Calculated properties

| Crystal | Space group | Case | Method | Remark | Result |
|---|---|---|---|---|---|
| (11-20)-oriented Hg2Ca surface | P6/mmm | 7.3 Å film | GGA-PBEsol | - | surface energy 0.84 J m⁻² |
| LaPt4CuGa2 | C2/m | - | r²SCAN | - | cell length a 7.345 Å; cell parameter along the b axis 4.264 Å; lattice parameter c 9.233 Å; crystallographic density Dx 13.35 g/cm^3; average nearest-neighbor distance ⟨dNN⟩ 2.625 Å; mean Ga–neighbor distance (7 nearest neighbors) 2.615 Å |
| (11-20)-oriented Bi2SmLi3 surface | P-3m1 | 9.4 Å film | SevenNet-0 (machine-learned potential) | - | surface energy 0.57 J m⁻² |
| W2V9 | C2/m | - | vdW-DF3-opt2 | - | mean atomic volume 13.6 Å³/atom |
| NiPd | - | (11-20)-cut slab, about 8 Å thick, with Ru for the outermost Pd | r²SCAN | doubtful: this method may have relaxed the cell to another structure than the given one | work function 4.09 eV |
| SnCoAc2O6 | C2/m | neutral cobalt on the actinium site (CoAc), 30-atom cell | r²SCAN+rVV10 | not the ground state | net μ_spin per cell 13 μB; maximum local spin moment 2.785 μB |
| GaZn3Pu2 | R-3m | - | PET-OMat-S (machine-learned potential) | - | mean atomic volume 19.2 Å³/atom |
| La3Ni2Ge2 | Immm | - | LDA | doubtful: it includes the strain energy of another functional's geometry | formation energy per atom -0.56 eV atom⁻¹ |
| WB4 (tungsten tetraboride) | P6_3/mmc | - | r²SCAN | - | mean atomic volume 8.3 Å³/atom |
| Al2Au2Sr | P4/nmm | neutral aluminum on the gold site (AlAu) (5-fold site), 40-atom cell | HSE06 | - | density of states within about 0.4 eV of the Fermi energy 0.377 states/eV per atom |
| Al5GaLa2 | Amm2 | - | r²SCAN | - | cell length a 4.575 Å; cell parameter along the b axis 6.696 Å; lattice parameter c 11.65 Å; crystallographic density Dx 4.491 g/cm^3; average nearest-neighbor distance ⟨dNN⟩ 2.852 Å; mean Al–neighbor distance (6 nearest neighbors) 2.761 Å |
| In2KCsF6 | R3 | - | GGA-PBEsol | - | bulk modulus 35 GPa |